Simulation summary

With HSE06, we obtain for a near-interface oxygen interstitial in SiO2/4H-SiC(11-20) (z = 0.6 Å into a-SiO2 (z = 0 at interface 1), nearest bonded atoms 2 Si at q = +2 and 2 Si at q = -2) (remark: one site in one model; its rebonding leaves an atom further out short of a bond; its depth differs with its charge; this method missed its lab check) an isotropic C-13 hyperfine coupling of the atom with the most spin at charge state -1 of 96.3 MHz.